Computed values

LAK on r²SCAN geometries predicts that an O atom (bonded to 2 Ga and 1 Zn; 3.40 Å from the defect) at interstitial H (charge -1; as H on metal; nearest metals Ga at 1.6 Å, Ga at 2.6 Å, Ga at 2.7 Å, Ga at 2.8 Å and Zn at 2.9 Å) in a-GaZnO (Ga:Zn = 5:1) (remark: such values missed their lab check; a learned potential made the glass; usually not the lowest form at this charge) has an electric quadrupole coupling constant C_Q of the O-17 nucleus of 5.64 MHz.